DFT results

Crystal	Symmetry	System	Functional	Result
La₂AgIr₃Ge₄	C222	Mn-on-Ir substitution (4-fold site), 1 out of 9	r2SCAN meta-GGA	D(E) averaged from about 0.4 eV below to about 0.4 eV above E_F 0.538 states/eV per atom; spin polarization near the Fermi level -2.08 %; total magnetic moment per cell 4.015 Bohr magnetons; largest atomic spin magnetic moment 4.206 Bohr magnetons
Ca₃Ir₂Ga	R3̄c	Si-on-Ga substitution, 1 out of 4	MS1	D(E) averaged from about 0.4 eV below to about 0.4 eV above E_F 0.503 states/eV per atom
Sc₂Co₃Pt	R3̄m	neutral Pt-on-Co antisite, 24 atoms/cell	DFT-LDA	D(E) averaged from about 0.4 eV below to about 0.4 eV above E_F 1.107 states/eV per atom; spin polarization near the Fermi level -22.91 %; total magnetic moment per cell 6.826 Bohr magnetons; largest atomic spin magnetic moment 0.732 Bohr magnetons
Mg₃Si₂	P4/mbm	As-on-Si substitution, 1 out of 16	r2SCAN meta-GGA	D(E) averaged from about 0.4 eV below to about 0.4 eV above E_F 0.284 states/eV per atom